Within LAK on r2SCAN geometries, a Zn atom (neighbours O at 2.03, 2.06, 2.10, 2.13 and 2.22 Å; H at 1.83 Å; nearest metal Ga at 2.86 Å; 1.83 Å from the defect) at interstitial H (charge 0; as H on metal; nearest metals Zn at 1.7 Å, Zn at 1.8 Å, Ga at 2.9 Å, Zn at 3.4 Å and Zn at 3.5 Å) in amorphous InGaZnO4 (cooled at 3 K/ps) (remark: a learned potential made the glass; this form is never the stable one in HSE06) is found to have a net s spin on the atom (in its PAW sphere) of -0.008 electrons, a net p spin on the atom (in its PAW sphere) of -0.004 electrons and a net d spin on the atom (in its PAW sphere) of 0.067 electrons.